Calculated properties

[DD-PBE0 on HSE06 geometries] elemental silicon (Si), Cl at a substitutional site, charge +2, spin 1/2, about C2v symmetry, nucleus: Si with 4 Si at 2.35 to 2.36 Å, 5.68 Å from the atom with the most spin, mean of 4 alike (remark: the isotropic part lacks core polarization): ²⁹Si isotropic hyperfine coupling constant = -12.7 MHz, b(²⁹Si) (A∥ = a + 2b) = -1.02 MHz